crystal & symmetry & theory & result \\
\hline
hexagonal AlPtPdY & P6$_{3}$mc & r2SCAN meta-GGA & plasma frequency 4.75 eV; v$_{F}$,rms 5.48 ×10⁵ m/s; product of electrical resistivity ρ and carrier mean free path λ 13.3 ×10⁻¹⁶ Ω m²; minimum plasma frequency 4.12 eV; largest principal value of ω$_{p}$ 5.03 eV; ρλ product along the best axis 12.3 ×10⁻¹⁶ Ω m² \\
cubic AgGdFr$_{2}$Cl$_{6}$ & Fm$\bar{3}$m & r²SCAN+rVV10 & magnetic moment at the Gd site 6.94 μ_B \\
rhombohedral Au$_{6}$MgBa$_{2}$Si & R$\bar{3}$m & r2SCAN meta-GGA & elastic constant C$_{11}$ 109 GPa; elastic constant C$_{12}$ 54.4 GPa; elastic constant C$_{13}$ 51.0 GPa; elastic constant C$_{33}$ 82.3 GPa; elastic constant C$_{44}$ 16.1 GPa; elastic constant C$_{14}$ -5.9 GPa \\
CoAl2S4 & Fd-3m & r2SCAN meta-GGA & first-neighbor distance r(Co–S) 2.30 Å; first-neighbor distance r(Al–S) 2.41 Å \\